1. (1 1 0) Ge5Si surface (C2/m, monoclinic), 7.6 Å film, hydrogen-capped: mBEEF (remark: doubtful: it includes the strain energy of another functional's geometry) γ (relative to bulk and molecular H2) 0.250 J/m2
2. β-USi2 (P6/mmm), (11-20) surface, 4.0 Å film: DFT (PBEsol) mean density of states in a window of roughly ±0.2 eV centred on EF 2.072 states/eV per atom, spin polarization near the Fermi level 80.25 %, maximum local spin moment 1.750 μ_B
3. MgPb2SSe2 (P3m1, trigonal): DFT (PBEsol) (remark: without LO-TO splitting) highest Γ-point phonon frequency 237 1/cm
4. CrCoPt2 (P4/mmm, tetragonal), cobalt-site copper, 1 in 8: DFT (r2SCAN) energy of substitution -0.59 eV